Compound; Space group; System; Method; Remark; Defect formation energy [eV]
intermetallic Ca2RhPt3Sn4; P-4m2; neutral Pt antisite on the Sn site (site 2 of 3), 30-atom supercell, elemental reference states; HSE; doubtful: it includes the strain energy of another functional's geometry; 0.5
Cu4TeSe5; Pmmn; neutral Se vacancy (next to 4 Cu), 40-atom cell, from the pure elements; r²SCAN; -; 0.8
intermetallic V2PdCu; P4/mmm; neutral Cu vacancy, 32-atom supercell, elemental reference states; r2SCAN+rVV10; -; 2.0
GeSiO4; P-421m; neutral Ge antisite on the Si site, 24-atom supercell, elemental reference states; r²SCAN; doubtful; 3.3
indium aluminum antimonide In6AlSb7; P1; neutral In vacancy (site 2 of 6), 28-atom supercell, elemental reference states; PET-OMat-S (machine-learned potential); -; 2.2
lanthanum palladium germanide La2Pd5Ge2; P4/mmm; neutral Pd vacancy (12-fold site), 36-atom supercell, elemental reference states; AM05; doubtful: it includes the strain energy of another functional's geometry; 1.2
scandium zirconium sulfide Sc6ZrS8; Fm-3m; neutral S vacancy (5-fold site), 30-atom supercell, elemental reference states; r²SCAN; -; 4.3
intermetallic Ru5Co; R32; neutral O in an interstitial position, 24-site supercell, μ_Ru at the Ru-rich limit; HSE; doubtful: it includes the strain energy of another functional's geometry; 0.9